First-principles data

LDA on r²SCAN+rVV10 geometries gives a t-ZrO2 (110) slab in vacuum (P42/nmc, 6 cation layers) (3.6 × 3.6 × 5.2 Å cell setting, +1.5% equibiaxial strain, adsorbate-free, no symmetry breaking allowed) (remark: not checked against measurements; keeps its phase only while its symmetry is held) a surface energy σ (mean of both faces, relative to the equally strained crystal) of 2.22 J/m2, a ΔE vs. unstrained bulk m-phase (P21/c) of 735.3 meV per cation and an absolute vacuum-level difference between the two surfaces of 0.00 eV. LDA on r²SCAN+rVV10 geometries gives an m-HfO2 (001) slab in vacuum (P21/c, 6 cation layers) (relaxed in-plane lattice parameters, as-cut surface areas, clean surfaces) (remark: not checked against measurements) a surface energy σ (mean of both faces) of 1.76 J/m2, an E − E(bulk monoclinic P21/c) of 481.8 meV per cation and an absolute vacuum-level difference between the two surfaces of 0.00 eV. PBEsol on r²SCAN+rVV10 geometries predicts that a free-standing (010) film of 5 cation layers cut from polar orthorhombic (Pca21) Hf0.5Zr0.5O2 (polar axis c, Hf and Zr in alternate planes, bare) (remark: not checked against measurements) has a surface energy σ (mean of both faces) of 1.92 J/m2, an E − E(bulk monoclinic P21/c) of 692.5 meV per cation, a polymorph energy of the bulk from which the slab was cut, measured from the monoclinic (P21/c) bulk of 55.2 meV per cation and an absolute vacuum-level difference between the two surfaces of 0.32 eV. one-shot HSE06 on r²SCAN+rVV10 orbitals and geometries gives a freestanding (100)-oriented rutile TiO2 (P42/mnm) film 6 cation layers thick (2×2 surface unit cell, area 54 Å², HF adsorbed on both sides, 3 on each) (remark: not checked against measurements) a surface energy σ (mean of both faces, relative to the crystal and free HF at 0 K) of -0.30 J/m2 and a reaction energy per HF taken up by the bare film (negative if exothermic) of -1.186 eV.